rutile VO2 (space group P42/mnm), (001) surface, 4.2 Å film; PBEsol; work function Φ 4.78 eV [experiment: VO2 (P21/c): work function 4.81 eV]
SnSrP, (100)-oriented film, about 9 Å thick (on the ordered crystal's own axes); PBE; work function Φ 3.32 eV